First-principles data

* gas-phase oxidative-addition pathway from PtCl2(CO)2 + GeH4 to PtH(GeH3)Cl2(CO)2: transition-state theory with Eckart tunneling on r2SCAN-D4//ωB97X-D3(BJ) (remark: the same calculation in ωB97M-V missed its lab check on rates; may be far slower at low pressure) log10 of the high-pressure-limit rate constant (cm³ molecule⁻¹ s⁻¹) at 100 °C -25.8, log10 of the high-pressure-limit rate constant (cm³ molecule⁻¹ s⁻¹) at 200 °C -23.1, log10 of the high-pressure-limit rate constant (cm³ molecule⁻¹ s⁻¹) at 300 °C -21.3, log10 of the high-pressure-limit rate constant (cm³ molecule⁻¹ s⁻¹) at 400 °C -20.0
* hexagonal lanthana in P-3m1, complex formed by a nitrogen dopant on an oxygen site and a hydrogen interstitial defect, charge -1, spin 1/2, on the O site with 6 La at a mean 2.73 Å, about C3v symmetry, nucleus: N with 1 H at 1.05 Å and 6 La at 2.67 to 2.83 Å, part of the defect, 1.05 Å from the atom with the most spin: HSE06 (remark: this charge is never the stable one) l = 1 component of the spin population in the atom's PAW sphere 0.018 electrons
* amorphous oxide with a metal composition of In:Ga:Zn = 3:2:1, O atom (bonded to 1 In, 2 Ga and 1 Zn at 1.87 to 2.57 Å), quenched structure 8, no defects: HSE06 on r2SCAN geometries (remark: such values missed their lab check; a learned potential made the glass) ¹⁷O QCC (C_Q) 2.78 MHz
* HfSiO4 (hafnium orthosilicate) in I41/amd, nickel dopant on a hafnium site, charge -2, spin 1, about C2v symmetry, nucleus: Ni with 6 O at 2.07 to 2.20 Å, part of the defect and with the most spin: DD-PBE0 on HSE06 geometries (remark: transition-metal guests' couplings missed their lab check; much of the isotropic part may be the PAW potential's error; the orbital term is left out, and may be large) ⁶¹Ni isotropic hyperfine coupling constant a_iso 71.3 MHz
* atomic Cl adsorbed on Rh(111) precovered with 9.9 AlCl per nm², 1.01 nm² cell: r2SCAN+rVV10//rev-vdW-DF2 (remark: the same calculation in rev-vdW-DF2 missed its lab check on clean surfaces; the layer rearranges into a higher form than its reference, and a lower one may exist; the slab's lower magnetic state isn't used) adsorption energy, with more negative values meaning stronger binding -1.86 eV, adsorption energy relative to that on the clean surface (positive = destabilized) 1.95 eV
* cleavage of the Ga–N bond by aqueous OH⁻ in the Ga(OH)F(H2O)-NHGa(OH)2(H2O) cluster model of GaN, 3 additional explicit water molecules, 1 M etchant, hydrolysis: ωB97M-V/C-PCM//B3LYP-D4 (remark: this method missed its lab check; includes the metal's uptake of water; the metal may hold too few waters; forms with a further bridge, which can be much lower, were left out) ΔG of the reactant complex vs. separated reactants (25 °C) -62.1 kJ mol⁻¹, free energy change from the separate reactants to the Ga-N bond-breaking transition state at 25 °C -18.7 kJ mol⁻¹, G_rel of the product complex (25 °C, reference: infinitely separated reactants) -76.7 kJ mol⁻¹
* cobalt substituted for scandium at the coincidence-site-lattice (CSL) interface of Al3Sc(111) and Ru(0001), solute on the most compressed Sc site, 1 solute per 0.87 nm², 3:13 surface-cell match, 16.1° rotation, Ru strained 2.7% and 2.7%: r2SCAN (remark: not checked against measurements; an idealized interface, with no sites tried inside the Ru) segregation energy E_seg (zero: solute substituting in bulk Al3Sc, negative: bound) -1.01 eV
* GaP (gallium(III) phosphide), complex formed by a phosphorus-site vacancy and a hydrogen interstitial defect, charge 0, atom: P with 4 Ga at 2.37 to 2.41 Å, 3.7 Å from the defect: r2SCAN ΔSCF (remark: such values missed their lab check, which had only other elements; one k-point can split like atoms by about 0.3 eV) P 2p XPS chemical shift relative to the defect-free host 0.12 eV, initial-state contribution to the P 2p core-level shift relative to the perfect crystal 0.19 eV, ΔEB(P 2p) due to final-state effects (vs. the pristine host) -0.07 eV
* monoclinic ZrO2 in P21/c, La on Zr's site next to Ta on Zr's site, charge +1, spin 1/2, about C1 symmetry, nucleus: Zr with 7 O at 2.01 to 2.38 Å, 2.22 Å from the atom with the most spin: PBEsol on HSE06 geometries (remark: not checked against measurements; a lower, rearranged state exists) ⁹¹Zr nuclear quadrupole coupling constant (NQCC) 26.8 MHz
* amorphous ternary oxide containing indium and gallium in a mole ratio of 1 to 5, O atom (bonded to 3 Ga; 1.97 Å from the defect) at an O vacancy (charge +2; the missing O was bonded to 3 Ga; nearest metals Ga at 1.8 Å, Ga at 2.0 Å, Ga at 2.3 Å, Ga at 2.5 Å and Ga at 3.2 Å): r2SCAN (remark: not checked against measurements; a learned potential made the glass; includes a lasting rearrangement of the glass; without the cell's charged background, about 0.2 eV higher per unit of positive charge; with the core hole its sign may differ) initial-state O 1s binding energy relative to the average for oxygen in the defect-free film -0.14 eV, initial-state O 1s core-level binding energy shift relative to the same atom in the defect-free structure 0.13 eV
* W2C (tungsten semicarbide) in P-31m, solute Pd atoms, element-rich limits at μi = μi(pure element) or where a vacancy formation energy reaches zero, other compounds neglected: PBEsol on r2SCAN geometries (remark: not checked against measurements) equilibrium activation energy for diffusion by the interstitial mechanism, relative to its most stable site (W-rich limit) 4.70 eV, equilibrium activation energy for diffusion by the interstitial mechanism, relative to its most stable site (C-rich limit) 4.80 eV
* inward diffusion of N at the Si-terminated NbSi2(10-12) surface, the most weakly bound atom of an adsorbed layer of 4.9 N atoms/nm² (5 per cell), with the others left on the surface, from its most stable site on the surface to that up to 2.15 Å deep: rev-vdW-DF2 (remark: not checked against measurements) overall ΔE‡ (no ZPE correction) 1.12 eV, ZPE(TS) − ZPE(IS) -0.04 eV, attempt frequency ν0 (T = 300 °C) 1.1e+13 s⁻¹